First-principles data

CsSb2Se4 (space group No. 2)
functional: GGA-PBEsol
computed largest spacing between adjacent energy levels near the Fermi level: 0.800 eV
computed E_LUMO − E_HOMO: 0.800 eV